When the reaction Ir(hfac)(CO)2* → Ir(CO)2* + hfac* on Ir(211) precovered with 7.7 NH per nm² (1.82 nm² cell, hfac: hexafluoroacetylacetonate) is calculated with r²SCAN+rVV10//rev-vdW-DF2 (remark: the same calculation in rev-vdW-DF2 missed its lab check on clean surfaces' barriers; an adsorbed state may be short-lived; it may split as it lands; the barrier may be far too high, as the path may not begin at the reactant's lowest pose; DFT didn't follow the whole path), the transition-state energy relative to the adsorbed reactant is 0.89 eV.